Ag3Zn (I4/mmm) by PET-OMAD-S (machine-learned potential) -> E_form -0.04 eV/atom
Ba2HgSOBr2 (Cm) by r2SCAN meta-GGA -> E_form -2.03 eV/atom
PdInAgCu (P4mm) by r2SCAN meta-GGA -> E_form -0.09 eV/atom
CsK3Au2Bi2 (Pm) by AM05 (remark: doubtful: it includes the strain energy of another functional's geometry) -> E_form -0.36 eV/atom